{"formula": "InCu4Ca", "sg": "F-43m", "xc": "HSE12s", "DOS within ~0.4 eV of E_F [states/eV per atom]": 0.298}
{"formula": "GaCuY2", "sg": "P4/mmm", "case": "Sn_{Ga} center, 1 in 8", "xc": "PET-OMAD-S (machine-learned potential)", "substitutional energy [eV]": -0.20}
{"formula": "CuIn6Bi", "sg": "P4/mmm", "xc": "GAM", "DOS within ~0.4 eV of E_F [states/eV per atom]": 0.445}
{"formula": "NbTa4", "sg": "I4/m", "case": "(001) slab, 8.2 Å film", "xc": "PBEsol", "surface formation energy [J m⁻²]": 2.73}